DFT results

| crystal | case | theory | remark | result |
|---|---|---|---|---|
| AlEt3 adsorbed on 4H-SiC(0001), with one OH on each top Si atom | coverage 1.02 per nm², intact | r2SCAN+rVV10 | an idealized termination | length of the shortest adsorbate-to-surface Al-O bond 2.06 Å; largest adsorption-induced change in Al-C bond length 0.035 Å |
| AlMe2Cl adsorbed on amorphous Al2O3 with 7.2 OH per nm² | coverage 0.90 per nm², intact | r2SCAN+rVV10 | one small patch, and a learned potential made the glass; the surface is metastable, as it has a lower form; a bond of the surface opens | length of the shortest adsorbate-to-surface Al-O bond 1.84 Å; shortest H···Cl hydrogen-bond distance (surface O-H donor) 2.15 Å; largest adsorption-induced change in Al-Cl bond length 0.129 Å; largest adsorption-induced change in Al-C bond length 0.020 Å |
| AlMe2Cl adsorbed on Mo(110), with half a layer of O in threefold hollows (2×1) | coverage 0.89 per nm², intact | rev-vdW-DF2 | at best metastable, as a reacted form is lower in r2SCAN+rVV10 | length of the shortest adsorbate-to-surface Al-O bond 1.85 Å |
| AlMe3 adsorbed on α-cristobalite SiO2(101) with 2.4 OSiMe3 and 2.4 OH per nm² | coverage 0.61 per nm², intact | r2SCAN+rVV10 | distant slab atoms move, so it may depend on the cell's size; one of several forms of this termination | length of the shortest adsorbate-to-surface Al-O bond 2.01 Å; largest adsorption-induced change in Al-C bond length 0.033 Å |